First-principles data

r2SCAN run on Al₂GeSiO₇ in Cc, neutral germanium on the silicon site, supercell size: 44 atoms (remark: doubtful: the cell isn't fully relaxed) finished: theoretical widest band gap in the vicinity of the Fermi level = 4.998 eV, theoretical energy gap between occupied and unoccupied states = 4.998 eV
AM05 run on Sr₂Cu₂SSeF₂ in P4mm finished: CBM effective mass = 0.27 m_0
PBEsol run on Ba₂Pt₃Zn₆ in P6̄2m (remark: without LO-TO splitting) finished: highest-frequency Γ mode without LO–TO splitting = 210 1/cm
r2SCAN run on (100)-oriented Au₄Cu₅Zn surface in C2/m, 13.4 Å slab finished: average nearest-neighbor distance = 2.594 Å, film thickness (nucleus to nucleus) = 11.95 Å, shortest nearest-neighbor distance = 2.513 Å
r2SCAN run on Y₃Ta₆ON₁₁ in Cm, large pair separation (remark: doubtful: the reference from which the result counts may be unsound) finished: energy change ΔE on forming the pair from isolated defects = 1.131 eV
PET-OMat-S (machine-learned potential) run on Rh₂ZnSn₄ in R3̄m (remark: without LO-TO splitting) finished: highest-frequency Γ mode without LO–TO splitting = 212 1/cm
r2SCAN run on La6InSn2 in P-62m, (10-10) surface, 15.0 Å film finished: surface formation energy = 0.85 J/m2
vdW-DF-cx run on Rb₂CdF₂Cl₂, (100) slab, thickness ≈ 9 Å, indices referred to the ordered cell finished: E_vac − E_CBM = 2.11 eV
PBEsol run on WPt₅Cu₄ in P4/mmm finished: ΔHf = -0.18 eV/atom
HSE06 run on YIn15P16 in Im-3m finished: electronic density of states near the Fermi level (within about 0.4 eV) = 0.398 states/eV per atom
rVV10 run on BaTeSe2 in C2/c, (001) surface, 10.8 Å film finished: ionization potential = 4.87 eV
DD-r²SCANH run on AgNCO in P2₁/m, neutral oxygen vacancy, supercell size: 32 atoms finished: theoretical widest band gap in the vicinity of the Fermi level = 4.398 eV, theoretical energy gap between occupied and unoccupied states = 4.398 eV
HSE06 run on (100)-oriented CaAg₂GeSi surface in I4mm, 8.5 Å slab (remark: doubtful) finished: electronic density of states near the Fermi level (within about 0.2 eV) = 0.287 states/eV per atom
HSE06 run on SrMgPdZn in R3m finished: electronic density of states near the Fermi level (within about 0.4 eV) = 0.425 states/eV per atom
TASK run on M-type GdTaO4 in C2/c, Cl substituting for O (4-fold site), 1 in 16 finished: total spin moment ms of the cell = 29 μB, highest spin moment of any atom = 6.765 μB
SevenNet-0 (machine-learned potential) run on (100)-oriented TiV₂Mn surface in Immm, 8.8 Å slab finished: surface formation energy = 2.68 J/m2
HSE06 run on ZrAu₂Al in Fm3̄m, titanium substitutional on zirconium, on 1 of 8 sublattice sites finished: substitution energy E_sub = 0.50 eV
r2SCAN run on Ir4Ni5 in I4/mmm, (110) surface, 16.5 Å film finished: average nearest-neighbor distance = 2.549 Å, film thickness (nucleus to nucleus) = 14.57 Å, shortest nearest-neighbor distance = 2.510 Å
HSE06 run on (100)-oriented YPd₂Si surface in Pnma, 3.6 Å slab finished: work function = 3.90 eV
PBEsol run on Mg₂Zn₃Ga₄ in Fmmm finished: theoretical electronic band gap = 0.00 eV
HSE06 run on Hf₅Fe₂Au in I4/mcm, neutral gold vacancy, supercell size: 32 atoms finished: electronic density of states near the Fermi level (within about 0.4 eV) = 0.634 states/eV per atom
mBEEF run on Zr₆NO in R3̄, sulfur substitutional on nitrogen, on 1 of 4 sublattice sites (remark: doubtful: it includes the strain energy of another functional's geometry) finished: substitution energy E_sub = 1.01 eV
HSE06 run on InGaS₂ in I4/mcm, mercury substitutional on gallium, on 1 of 8 sublattice sites finished: electronic density of states near the Fermi level (within about 0.4 eV) = 0.170 states/eV per atom
PBEsol run on Ta₂W, (001) slab, thickness ~10 Å, Nb replacing the outermost Ta atoms finished: work function = 3.89 eV
PBEsol run on HfTiSe₄ in Pc finished: V/N = 20.9 Å³ per atom
r2SCAN run on WAs2 in C2/m, Co substituting for W, 1 in 12 finished: length of lattice vector a = 9.059 Å, unit cell dimension b = 3.377 Å, c lattice constant = 7.660 Å, mean dopant-site bond length (CN = 11) = 2.826 Å, change in cell volume per atom = -0.265 %
PBEsol run on K₂NiPbN₆O₁₂ in Fm3̄, neutral potassium vacancy, 44-atom supercell, referenced to the pure elements finished: formation energy E_f = 3.00 eV
SCAN+rVV10 run on (101)-oriented Nb₄NiP surface in P4/mcc, 7.7 Å slab finished: work function = 4.19 eV
rev-vdW-DF2 run on Mo₂SSe₂Te in P3m1, neutral tellurium vacancy, 24-atom supercell, referenced to the pure elements finished: formation energy E_f = 1.92 eV
HSE06 run on KAuTe2 in P4/mbm, (100) surface, 12.1 Å film finished: ionization potential = 5.56 eV
MACE-MPA-0 (machine-learned potential) run on (100)-oriented BaMg₂AgGa surface in I4mm, 9.3 Å slab finished: surface formation energy = 0.62 J/m2
HISS run on CsK2Br3 in Immm, (010) surface, 10.3 Å film finished: ionization potential = 7.01 eV